Computed values

We ran HSE06 on r2SCAN geometries on an O atom (bonded to 1 In, 1 Ga and 1 Zn; 2.71 Å from the defect) at an O vacancy (charge 0; the missing O was bonded to 3 In and 1 Ga; nearest metals In at 1.7 Å, Ga at 1.8 Å, In at 2.4 Å, In at 2.6 Å and Zn at 3.3 Å) in amorphous InGaZnO4 of low density (5.53 g/cm³) (remark: such values missed their lab check; a learned potential made the glass) and found that its quadrupole coupling C_Q of ¹⁷O is 5.14 MHz. When an O atom (bonded to 2 In and 2 Ga at 1.91 to 2.27 Å) in indium gallium oxide (amorphous, 3 In per 1 Ga) (defect-free, quenched sample 1) is calculated with r2SCAN with semicore states (remark: such values missed their lab check; a learned potential made the glass), the quadrupole coupling C_Q of ¹⁷O is -2.16 MHz.